Computed values

Calculations on ordered Hf₀.₅Zr₀.₅O₂ (Cm, No. 8) with PBEsol yield an atomic volume of 14.5 Å³/atom.
Calculations on SnSi6C7 (R3m) (-2.25% uniaxial strain along [0001]) with PET-MAD-S 1.6+D3(BJ) (machine-learned potential) yield an energy difference ΔE with respect to the unstrained lattice of 8.543 meV/atom and an axial stress under uniaxial loading (tensile positive) of -11.14 GPa.
Calculations on Cd₃F₂Br₄ (I4/mmm, No. 139) with HSE06@PBE yield a calculated VBM–CBM gap of 2.78 eV.
Calculations on Ca2TiSnO6 (P4/mmm) with SevenNet-0 (machine-learned potential) yield a Voigt–Reuss–Hill shear modulus of 89.89 GPa, an isotropic Young's modulus in the Voigt–Reuss–Hill (VRH) scheme of 227.7 GPa, a stiffness matrix element C11 of 279.5 GPa, a stiffness matrix element C12 of 121.0 GPa, a stiffness matrix element C13 of 87.91 GPa and a stiffness matrix element C33 of 309.1 GPa.